| Compound | Space group | Functional | Result |
|---|---|---|---|
| SnGaAg2Sr | I4mm, No. 107 | r2SCAN | density of states at the Fermi energy 0.41 per eV per atom |
| Cu2NiMg | P4/mmm, No. 123 | r2SCAN | electric field gradient V_zz at Mg 0.57 ×10²¹ V/m²; η_Q(Mg) 0.00; size of the Mg NMR quadrupolar coupling C_Q 2.76 MHz; highest Mg NQR frequency 0.829 MHz; electric field gradient V_zz at Ni -2.22 ×10²¹ V/m²; η_Q(Ni) 0.00 |
| FePt9Zn2 | P4/mmm | r2SCAN | V/N 14.7 Å³ per atom |
| AlGa4Zn3Sr2 | P-4m2, No. 115 | r2SCAN | bulk modulus B_0 60 GPa |